Within HSEsol, AlCu [P6/mmm] (+2.4% uniaxial strain along [1-100]) (remark: doubtful: differences from other cells or methods may come from unequal k-meshes, smearings or other settings; without LO-TO splitting) is found to have a highest-frequency Γ mode without LO–TO splitting of 354 cm-1.
Sr3Mg2Cu2As4 [P-3m1] was studied in HISS, where its calculated energy band gap equals 1.30 eV.